DFT results

## cadmoselite (cadmium(II) selenide), holes
r²SCAN + SOC results
remark: The undoped crystal's own electrons and holes change the coefficient by 10 μV/K or more up to 10¹⁸ per cm³ at 900 K, and the second set's often at heavier doping and lower temperature too. Those values hang on the gap, and on giving electrons and holes the same relaxation time. r2SCAN usually makes a gap too narrow. HSE06 gives these bands a gap of 1.45 eV
max. power factor/τ (Seebeck magnitude ≥ 100 μV/K, T = 600 K): 18 ×10¹⁰ W/(m K² s)